DFT results

RbNa2Nb3O9 [No. 158] was studied in r2SCAN, where its volume per atom equals 12.7 A^3/atom.
CaYCdIn [No. 216] was studied in r2SCAN, where its ρ(300 K) for 8 nm × 8 nm wire from r2SCAN equals 37.4 μΩ-cm.
Within r2SCAN, Ba3Mg4Cu11 [No. 164] is found to have a net spin moment of 0.04 μB/atom.
Sr3BiBr3 [Pm-3m] was studied in HSE06, where its calculated E_g^dir equals 2.18 eV.
Cs2TiOF4 [No. 99] was studied in r2SCAN, where its mass density equals 3.87 g cm⁻³, its energy relative to competing phases equals -18 meV per atom and its E_coh per atom equals 4.92 eV atom⁻¹.
RbK2Hg3 [No. 63] was studied in r2SCAN+rVV10, where its width of the transparency window above the lowest plasmon equals 0.39 eV, its spectral bandwidth of optical hyperbolicity equals 0.42 eV, its C* value in CIELAB colour space equals 60, its CIELAB lightness equals 76, its red–green coordinate a* equals 3 and its b* color value (+ yellow, − blue) equals 60.
Within HSE06, Sr4Al6O11Te [No. 8] is found to have a calculated E_g^dir of 4.07 eV.
Lu2Rh3Ge [No. 166] was studied in r2SCAN, where its mass density equals 11.88 g cm⁻³, its energy relative to competing phases equals -2 meV per atom, its E_coh per atom equals 5.76 eV atom⁻¹ and its Fermi-level density of states equals 0.56 per eV per atom.
tin sesquioxide (Sn2O3) [No. 14] was studied in HSE06, where its calculated energy band gap equals 2.59 eV.
La5Ni2Ru3 [No. 199] was studied in a learned potential, quasi-harmonic to first order, on a structure that the potential relaxed and DFT didn't, where its α_L (directional avg., 300 K, ML potential) equals 9.7 ppm/K, its MLIP-predicted mean CLTE, 300 K to 1000 K equals 9.8 ppm/K, its mean Grüneisen constant at 300 K using a machine-learned force field equals 1.20, its thermal pressure coefficient αK_T at 300 K (MLIP) equals 2.13 MPa/K, its α_a(300 K) from a machine-learned interatomic potential equals 9.7 ppm/K and its linear thermal expansion coefficient along the b axis at 300 K from a machine-learned potential equals 9.7 ppm/K.
Na2AuSb [No. 160] was studied in r2SCAN+rVV10, where its net spin moment equals 0.00 μB/atom.
olivine-type sodium lutetium germanate was studied in r2SCAN, where its E_form equals -2.67 eV atom⁻¹.
Within r2SCAN, fully quasi-harmonic, NbB2 [R-3m] is found to have a mean linear thermal expansion coefficient at 300 K within the full quasi-harmonic approximation (r2SCAN) of 5.0 ppm/K. As measured, NbB2 (P6/mmm) has a linear thermal expansion coefficient of 7.9 10⁻⁶/K (293 to 1273 K).
Na2BeFeF6 [Immm] was studied in r2SCAN+U, where its E_form equals -2.90 eV atom⁻¹.
GeAsTe3 [R-3] was studied in HSE06, where its calculated E_g^dir equals 0.84 eV.
Within HSE06, zircon-type samarium vanadate (remark: 4f levels left out) is found to have a calculated E_g^dir of 4.51 eV.